Compound	Space group	Theory	Result
MnCuRbS3	P21/m, No. 11	r²SCAN	field gradient Vzz (Rb) -4.83 ×10²¹ V/m²; field gradient's asymmetry (Rb) 0.93; quadrupole coupling size (Rb) 15.6 MHz; highest NQR line (Rb) 8.85 MHz; field gradient Vzz (Cu) 1.94 ×10²¹ V/m²; field gradient's asymmetry (Cu) 0.48
YCl3	C2/m, No. 12	r²SCAN+rVV10	field gradient Vzz (Y) 1.69 ×10²¹ V/m²; field gradient's asymmetry (Y) 0.20
PbK	I41/acd, No. 142	r²SCAN	field gradient Vzz (Pb) 19.0 ×10²¹ V/m²; field gradient's asymmetry (Pb) 0.72
Ga5In4Ag	C2, No. 5	r²SCAN	field gradient Vzz (Ag) -1.69 ×10²¹ V/m²; field gradient's asymmetry (Ag) 0.97
Y5Co2B6	R-3m	r²SCAN	field gradient Vzz (Co) -1.12 ×10²¹ V/m²; field gradient's asymmetry (Co) 0.00; quadrupole coupling size (Co) 11.3 MHz; highest NQR line (Co) 2.43 MHz; field gradient Vzz (B) 0.50 ×10²¹ V/m²; field gradient's asymmetry (B) 0.19
IrCa2Ge2	P4/mbm, No. 127	r²SCAN	field gradient Vzz (Ca) -1.75 ×10²¹ V/m²; field gradient's asymmetry (Ca) 0.07; quadrupole coupling size (Ca) 1.72 MHz; highest NQR line (Ca) 0.369 MHz; field gradient Vzz (Ge) 5.28 ×10²¹ V/m²; field gradient's asymmetry (Ge) 0.61
AlNaCs2As2	Ibam, No. 72	r²SCAN+rVV10	field gradient Vzz (Cs) -4.58 ×10²¹ V/m²; field gradient's asymmetry (Cs) 0.35; quadrupole coupling size (Cs) 0.380 MHz; highest NQR line (Cs) 0.080 MHz; field gradient Vzz (Na) 1.24 ×10²¹ V/m²; field gradient's asymmetry (Na) 0.53
YZr2	Cmcm	r²SCAN	field gradient Vzz (Y) -8.66 ×10²¹ V/m²; field gradient's asymmetry (Y) 0.73